DFT results

interstitial Sr in amorphous SiBCN containing 8% H (net charge 0, mean of the cells) was studied in DFT-r2SCAN (remark: the glass is a bond-switching model), where its Bader charge of Sr at the transition state of migration equals 1.61 e, its net spin moment at the migration saddle point equals 0.0 μ_B, its minimum Sr–neighbour separation at the saddle point of the migration path equals 2.49 angstrom and its E<sub>strain</sub>(TS) of the amorphous host, migration equals 3.61 eV.
Within DFT-r2SCAN, a complex of Ta substituting for Zr and Sr substituting for Zr in baddeleyite (ZrO<sub>2</sub>) (charge -1, atom: Sr with 7 O at 2.29 to 2.47 Å, part of the defect) is found to have a Sr Bader charge q (ground state) of 1.58 e.